DFT results

When Ta segregated at the Σ5 (210)[001] symmetric tilt grain boundary in fcc Ir (on an Ir site at a distance of 1.9 Å from the grain boundary plane, 1 solute atom per 0.83 nm² of boundary) is calculated with r2SCAN meta-GGA (remark: this method missed its lab check), the segregation energy relative to a substitutional site in bulk Ir (negative = favorable segregation) is -0.05 eV.

When a free-standing 1.19 nm thick (10-10) film of Os (space group P63/mmc) (10 atomic layers, both faces Os-terminated and cut 0.79 Å above the next layer) is calculated with r2SCAN meta-GGA (remark: this method missed its lab check on elements' work functions; magnetic here, unlike the bulk, perhaps spuriously), the WF is 5.10 eV.

When a Zn atom (bonded to 4 O; 3.74 Å from the defect) at an O vacancy holding two H (charge +2; as one H on metal and a hydroxyl; the missing O was bonded to 3 In and 1 Ga; nearest metals In at 2.2 Å, In at 2.2 Å, In at 2.3 Å, Ga at 2.4 Å and In at 3.1 Å) in amorphous In-Ga-Zn oxide (In:Ga:Zn = 4:1:1) is calculated with r2SCAN meta-GGA (remark: not checked against measurements; a learned potential made the glass; without the cell's charged background, about 0.2 eV higher per unit of positive charge; with the core hole its sign may differ), the ΔE_B(Zn 1s, initial state) with respect to the pristine-film Zn average is 0.29 eV and the Zn 1s BE shift (initial state only, same atom, defective minus pristine) is 0.12 eV.

We ran ωB97X-D3(BJ) on gaseous SiCpMe⁺ (doublet, cation of: (cyclopentadienyl)(methyl)silicon) and found that its minimum Si–C distance between central atom and ligand is 1.893 Å, its max. central atom-ligand distance d(Si-C) is 2.325 Å and its ∠C–Si–Cp is 139 deg.

When the etch reaction HfF4(s) + 2 HCl(g) → HfF2Cl2(g) + 2 HF(g) of bulk solid phase of HfF₄ (space group C2/c) is calculated with RPBE//r²SCAN+rVV10 (remark: only r2SCAN+rVV10 has a lab check's verdict), the overall reaction energy, normalised to the number of atoms removed is 0.91 eV.

When the stacking fault (5,2) on (0001) in SiC (space group P63mc) (4H polytype, Zhdanov numbers counted towards the Si face) is calculated with HSE06 on r²SCAN geometries (remark: not checked against measurements), the fault energy per unit area is 6.8 mJ/m².

We ran PBE0-D3(BJ)//ωB97X-D3(BJ) on the gas-phase dissociative ionization e⁻ + CH2FCH=CH2 → allyl⁺ + F + 2 e⁻ (parent molecule: 3-fluoropropene, allyl: allyl radical) and found that its thermodynamic threshold energy at 0 K is 12.19 eV.

We ran r²SCAN+rVV10 on the ligand transfer F* + Si(CH3)4 → CH3* + SiF(CH3)3, which hands CH3 to a top Hf atom (originally bonded to 5 F and 1 O) on amorphous HfO₂ with 6.7×10¹⁴ F atoms/cm² (in-plane supercell area: 1.19 nm2) (remark: one patch of a glass that a learned potential made; the surface is metastable, as it has a lower form) and found that its r(C-Hf) at the TS, bond formed is 2.35 Å, its r(Si-F) at the TS, bond formed is 1.86 Å, its silicon-carbon distance in the transition-state geometry, for the bond that breaks is 2.37 Å, its fluorine-hafnium distance in the transition-state geometry, for the bond that breaks is 2.07 Å and its lower bound on the imaginary frequency of the transition state is 173 1/cm.

We ran r2SCAN meta-GGA on the (110) APB in IrAl (space group Pm-3m, #221) (R = 1/2[1-11], after in-plane translation from the ideal configuration, out-of-plane strain ε = −3%, incl. work against the corresponding constant stress) (remark: rough) and found that its expansion normal to the fault plane is 0.19 Å.

We ran HSE06 on r²SCAN geometries on an H atom (of a hydroxyl; nearest O at 0.986 and 1.89 Å; its O has In at 2.17 Å (which has 5 O), In at 2.29 Å (6 O), In at 2.37 Å (6 O)) at interstitial H (charge +1; as a hydroxyl; nearest metals In at 2.5 Å, Ga at 2.7 Å, In at 2.7 Å, In at 2.8 Å and In at 3.1 Å) in amorphous indium gallium zinc oxide with an atomic ratio of In:Ga:Zn = 2:1:1 (remark: such values missed their lab check, which had only other elements; a learned potential made the glass) and found that its C_Q(²H) is 0.234 MHz and its asymmetry parameter of the nuclear quadrupole interaction is 0.06.

We ran scalar-relativistic ωB97M-V on an isolated Cr⁰–Pb⁰ atom pair (lowest electronic state found, unrestricted calculation) (remark: unlike r2SCAN's) and found that its net number of unpaired spins at a separation of 1.2 Å is 0.00, its net number of unpaired spins at a separation of 1.3 Å is 2, its net number of unpaired spins at a separation of 1.4 Å is 2 and its net number of unpaired spins at a separation of 1.5 Å is 2.

When a surface O atom (bonded to Si, and to Si of the adsorbate; 0.4 Å below the adsorbate-free surface's top heavy atom) beside the adsorbed product of the step O-H* + SiMe3(NEt2) → O-SiMe2(NEt2)* + CH4 on amorphous SiO₂ with a surface OH density of 4.1 nm⁻² (coverage = 0.69/nm2) is calculated with PBEsol ΔSCF on r²SCAN+rVV10 geometries (remark: its lab check passed, but had no case like this; one small patch, and a learned potential made the glass; the surface is metastable, as it has a lower form; the product may have lower forms), the O 1s XPS binding energy referred to the vacuum level of the surface before adsorption and calibrated to a single measured peak is 537.72 eV and the E_B(O 1s) − E_B(substrate O 1s) is -0.44 eV.

We ran r2SCAN meta-GGA on a Ga atom (bonded to 4 O; 3.13 Å from the defect) at interstitial H (charge -1; as H on metal; nearest metals In at 1.9 Å, In at 1.9 Å, Zn at 2.9 Å, Ga at 3.1 Å and Zn at 3.7 Å) in amorphous InGaZnO₄ quenched at 270 K/ps (remark: such values missed their lab check; a learned potential made the glass; usually not the lowest form at this charge) and found that its ⁷¹Ga QCC (C_Q) is -21.3 MHz and its asymmetry parameter of the nuclear quadrupole interaction is 0.80.

We ran CCSD(T)//PBE0-D3(BJ) on the gas-phase reaction AlH2(OtBu) → AlH2 + OtBu (remark: not checked against measurements) and found that its bond dissociation enthalpy at 298 K is 494.7 kJ mol⁻¹.

We ran RPBE//rev-vdW-DF2 on the reaction CH3C* → CH3* + C* on W(110) (remark: not checked against measurements) and found that its ΔE of reaction with adsorbates at infinite separation is 0.34 eV.

When Ta-site Cr (Cr_Ta) in B-tantalum(V) oxide (space group C2/c, #15) is calculated with r²SCAN with HSE06 band edges (remark: a charge may not be stable; this method missed its lab check on levels), the ZPL (e⁻ capture at q = -1) is 2.48 eV, the reorganisation energy λ for electron capture by a centre of charge -1 is 1.15 eV, the avg. phonon energy (e⁻ capture at q = -1) is 80 meV, the Huang–Rhys factor S (lower bound, electron capture, q = -1) is 14.4, the classical barrier for nonradiative electron capture in the -1 charge state is 0.39 eV and the photoluminescence linewidth at 300 K for recombination of a conduction-band electron with the defect in charge state -1 is 0.75 eV.

We ran r²SCAN+rVV10 with PBEsol's Born charges and ε∞ on the Ruddlesden-Popper phase Sr₄Ti₃O₁₀ ((001) film at -2% biaxial strain, space group Cmce, the ideal Ruddlesden-Popper cell's axes a ≤ b, single domain at 0 K and fixed strain) (remark: this method missed its lab check) and found that its isotropic average of the static dielectric tensor is 70.1, its static relative permittivity along the film normal is 51.0, its zero-frequency relative permittivity along a is 79.7, its static relative permittivity along the b axis is 79.7 and its static ε_r along c is 51.0.

We ran HSE06-D3(BJ)//r²SCAN+rVV10 on Mo(CO)6 adsorbed on Si(100)-(2×1) surface with one OH and one H per dimer and all OH groups aligned on one side of the row (1.18 nm² periodic slab model) (remark: not checked against measurements) and found that its molecular E_ads, negative for exothermic adsorption is -0.57 eV.

When the first intermediate in the aqueous cleavage of the Ti-O bond of Ti(OH)2F-OTi(OH)3 (a cluster model of TiO2) by HF2⁻ (3 further explicit waters, etchant at 1 mol/L, a path on which the metal first binds the new group; at this point: with the bond whole and a new group other than water on the metal) is calculated with B3LYP-D4/C-PCM, the Ti–O(leaving group) distance is 1.819 Å.

When gaseous InH3(OH2) (name: aquatrihydridoindium) is calculated with binary-encounter-Bethe (BEB) theory on Hartree-Fock orbitals with an ωB97M-V threshold (remark: not checked against measurements), the peak electron-impact total ionization cross section (TICS) is 7.82 Å² and the E(σ_max) for electron-impact ionization is 74 eV.

When the transition state of the gas-phase reaction Ru(chd)(CO)2 + Si(OH)2(OSiH3)2 → RuH(OSi(OH)(OSiH3)2)(chd)(CO)2 (singlet path; second reactant: a molecular model of a geminal silanol; surface modeled: silica; chd: 1,3-cyclohexadiene) is calculated with ωB97X-D3(BJ), the d(H–O) of the breaking bond is 1.46 Å, the Mayer bond order of the breaking H–O bond is 0.22, the forming Ru–H bond length is 1.61 Å, the Mayer bond order of the developing ruthenium–hydrogen bond is 0.59, the forming Ru–O bond length is 2.18 Å and the Mayer bond order of the developing ruthenium–oxygen bond is 0.37.

We ran DD-r²SCAN on Si on In's site next to interstitial H in CuAu-I ordered InGaAs2 (space group P-4m2) (an ordered alloy, in its lowest form at each charge) (remark: the pair may not be bound; not checked against measurements) and found that its relaxation volume for q = +2, E_F at the VBM is 3.3 Å^3, its V_rel (q = +2, E_F = CBM) is 35.2 Å^3, its dE_f/dε_∥ ((001) biaxial strain, tension positive, charge state +2, E_F = E_VBM) is -104 meV/%, its min ∂E_form/∂ε for uniaxial stress along tetragonal [100], tension positive, minimum taken over orientations, charge state q = +2, ε_F = VBM is -69 meV/% and its formation energy change per unit tensile strain under uniaxial stress along [100] (tetragonal axes), highest value over orientations, q = +2, E_F at the valence band maximum is -34 meV/%.

When substitutional potassium on an tantalum site in a-Ta₂N (site average) is calculated with PBEsol on r²SCAN geometries (remark: not checked against measurements; a learned potential made the glass), the ΔE_sub, reference: bulk K, bulk Ta is 4.08 eV.

We ran harmonic transition-state theory on rev-vdW-DF2 on MoBr* + H* → Mo* + HBr* on Mo₃Si (110), Si-terminated surface (remark: this method missed its lab check on barriers; only an estimate, as no saddle converged) and found that its log10 k_fwd (s⁻¹ per site, unit coverages) at 200 °C is -5.6, its log10 k_fwd (s⁻¹ per site, unit coverages) at 300 °C is -2.1, its log10 k_fwd (s⁻¹ per site, unit coverages) at 400 °C is 0.4 and its log10(k_rev/s⁻¹) at 300 °C, per site at unit coverages is 13.1.